reaction SiO(g) → Si(g) + O(g) / r2SCAN-D4//ωB97X-D3(BJ) (remark: not checked against measurements) / bond dissociation energy D_0 8.04 eV
the gas-phase dissociation ZrF4(PH3) → ZrF4 + PH3 / B2GP-PLYP-D3(BJ)//ωB97X-D3(BJ) (remark: not checked against measurements) / bond dissociation energy D_0 0.46 eV
vapor-phase elimination of atomic Br from CrO₂Br to give CrO₂ / CCSD(T)//ωB97X-D3(BJ) (remark: not checked against measurements; some of this molecule's thresholds have a large triples correction; spin-contaminated) / bond dissociation energy D_0 3.07 eV
gas-phase dissociation MgH(NMe2) → MgH + NMe2 / CCSD(T)//ωB97X-D3(BJ) (remark: not checked against measurements) / bond dissociation energy D_0 3.02 eV
gas-phase dissociation TiCl(OEt) → TiCl + OEt / B2GP-PLYP-D3(BJ)//ωB97X-D3(BJ) (remark: not checked against measurements; a structure keeps a stray imaginary mode) / bond dissociation energy D_0 4.95 eV
the gas-phase dissociation BH2(CO) → BH2 + CO / ωB97M-V//ωB97X-D3(BJ) (remark: not checked against measurements) / bond dissociation energy D_0 2.28 eV
gas-phase dissociation Cu(acac)(CNMe) → Cu(CNMe) + acac, CNMe: methyl isocyanide, acac: acetylacetonato / r2SCAN-D4//ωB97X-D3(BJ) (remark: not checked against measurements) / bond dissociation energy D_0 4.54 eV
gas-phase dissociation HfF4(NHMe2) → HfF4 + HNMe2 / B2GP-PLYP-D3(BJ)//ωB97X-D3(BJ) (remark: not checked against measurements) / bond dissociation energy D_0 1.28 eV
the gas-phase dissociation GaMe2(OAc) → GaMe(OAc) + CH3 / B2GP-PLYP-D3(BJ)//ωB97X-D3(BJ) (remark: not checked against measurements) / bond dissociation energy D_0 3.30 eV
gas-phase dissociation SeCl(OMe) → Se(OMe) + Cl / PBE0-D3(BJ)//ωB97X-D3(BJ) (remark: not checked against measurements) / bond dissociation energy D_0 2.69 eV
vapor-phase elimination of atomic O from VOCl₂ to give VCl₂ / ωB97M-V//ωB97X-D3(BJ) (remark: not checked against measurements; unsure, as CCSD(T) disagrees) / bond dissociation energy D_0 5.47 eV
gas-phase dissociation cyclohexanone → C6H9O (SMILES O=C1[CH]CCCC1) + H / r2SCAN-D4//ωB97X-D3(BJ) (remark: not checked against measurements) / bond dissociation energy D_0 3.58 eV
vapor-phase elimination of atomic S from MnS₂ to give MnS / r2SCAN-D4//ωB97X-D3(BJ) (remark: not checked against measurements) / bond dissociation energy D_0 3.11 eV
vapor-phase elimination of atomic I from NH₂I to give NH₂ / CCSD(T)//ωB97X-D3(BJ) (remark: not checked against measurements) / bond dissociation energy D_0 1.79 eV
vapor-phase elimination of atomic F from SiFI to give SiI / r2SCAN-D4//ωB97X-D3(BJ) (remark: not checked against measurements) / bond dissociation energy D_0 6.05 eV
vapor-phase elimination of atomic I from CBrI₃ to give CBrI₂ / PBE0-D3(BJ)//ωB97X-D3(BJ) (remark: not checked against measurements) / bond dissociation energy D_0 1.52 eV
gas-phase dissociation Cu(OiPr) → Cu + OiPr / B2GP-PLYP-D3(BJ)//ωB97X-D3(BJ) (remark: not checked against measurements) / bond dissociation energy D_0 2.69 eV
gas-phase dissociation MoCl3(OtBu) → MoCl2(OtBu) + Cl / ωB97M-V//ωB97X-D3(BJ) (remark: not checked against measurements) / bond dissociation energy D_0 3.35 eV
gas-phase dissociation P(NMe2)3 → P(NMe2)2 + NMe2 / PBE0-D3(BJ)//ωB97X-D3(BJ) (remark: not checked against measurements) / bond dissociation energy D_0 2.78 eV
gas-phase dissociation Ta(NtBu)(NEtMe)2 → Ta(NtBu)(NEtMe) + NEtMe / ωB97M-V//ωB97X-D3(BJ) (remark: not checked against measurements) / bond dissociation energy D_0 3.93 eV
gas-phase dissociation Si(allyl)H3 → Si(allyl)H2 + H / PBE0-D3(BJ)//ωB97X-D3(BJ) (remark: not checked against measurements) / bond dissociation energy D_0 3.68 eV
vapor-phase elimination of atomic Br from SiCl₃Br to give SiCl₃ / PBE0-D3(BJ)//ωB97X-D3(BJ) (remark: not checked against measurements) / bond dissociation energy D_0 3.83 eV
unimolecular gas-phase decomposition of AlH(OH) to AlH + OH / CCSD(T)//ωB97X-D3(BJ) (remark: not checked against measurements) / bond dissociation energy D_0 4.02 eV
gas-phase dissociation 2-C5F8 → C2F5 + CF3CC, parent molecule: octafluoro-2-pentyne / r2SCAN-D4//ωB97X-D3(BJ) (remark: not checked against measurements) / bond dissociation energy D_0 4.98 eV
vapor-phase elimination of atomic Cl from MoH₂Cl to give MoH₂ / PBE0-D3(BJ)//ωB97X-D3(BJ) (remark: not checked against measurements) / bond dissociation energy D_0 3.91 eV
the gas-phase dissociation Zr(NH2)3(NMe2) → Zr(NH2)2(NMe2) + NH2 / B2GP-PLYP-D3(BJ)//ωB97X-D3(BJ) (remark: not checked against measurements) / bond dissociation energy D_0 4.24 eV
the gas-phase dissociation InCl3(PH3) → InCl3 + PH3 / CCSD(T)//ωB97X-D3(BJ) (remark: not checked against measurements) / bond dissociation energy D_0 0.69 eV
gas-phase dissociation BMe3(NH3) → BMe3 + NH3 / CCSD(T)//ωB97X-D3(BJ) (remark: not checked against measurements) / bond dissociation energy D_0 0.57 eV
vapor-phase elimination of atomic F from SiF₃(OH) to give SiF₂(OH) / CCSD(T)//ωB97X-D3(BJ) (remark: not checked against measurements) / bond dissociation energy D_0 7.10 eV
gas-phase dissociation PH2(NEtMe) → PH(NEtMe) + H / PBE0-D3(BJ)//ωB97X-D3(BJ) (remark: not checked against measurements) / bond dissociation energy D_0 2.98 eV
gas-phase dissociation MoO(OMe) → MoO + OCH3 / ωB97M-V//ωB97X-D3(BJ) (remark: not checked against measurements) / bond dissociation energy D_0 4.45 eV
gas-phase dissociation HfCl3(SMe) → HfCl3 + SMe / ωB97M-V//ωB97X-D3(BJ) (remark: not checked against measurements) / bond dissociation energy D_0 3.86 eV